Simulation summary

β-ZrF4(100) with one added ZrF4 unit, added Zr atom (originally bonded to 6 F) carrying 4 hfac (the surface has 4 F fewer), 1.54 nm² slab cell
functional: r2SCAN+rVV10
remark: a state may be metastable; crowded by its periodic images
Bader charge q of the zirconium atom: 2.82 e
summed ligand Bader charge: -2.69 e
distance the Zr atom is displaced outwards: 1.14 angstrom
minimum bond length of the Zr atom to the surface: 2.18 angstrom
number of surface bonds retained by the Zr atom: 2

β-ZrF4 (-111) surface, top Zr atom (originally bonded to 6 F) carrying 2 hfac (the surface has 2 F fewer), 1.80 nm² slab cell
functional: r2SCAN+rVV10
Bader charge q of the zirconium atom: 2.83 e
summed ligand Bader charge: -1.29 e
distance the Zr atom is displaced outwards: 0.65 angstrom
minimum bond length of the Zr atom to the surface: 1.99 angstrom
number of surface bonds retained by the Zr atom: 3

fluorinated (-111) surface of monoclinic ZrO2 with 18.0 F atoms per nm², top Zr atom (originally bonded to already come out onto the surface, 6.4 Å from its site, and has 6 F), 1.33 nm² supercell with the surface rebuilt
functional: r2SCAN+rVV10
remark: the surface has many rebuilt forms, and lower ones may exist; the surface is metastable, as it has a lower form
Bader charge q of the zirconium atom: 2.82 e
minimum bond length of the Zr atom to the surface: 2.21 angstrom